{"compound": "B2 AlIr", "space_group": "#221", "system": "ε_biax = +1.5% in the (110) plane", "method": "MACE-MPA-0 (machine-learned potential)", "remark": "without LO-TO splitting", "maximum zone-center phonon frequency (no LO-TO splitting) [1/cm]": 260}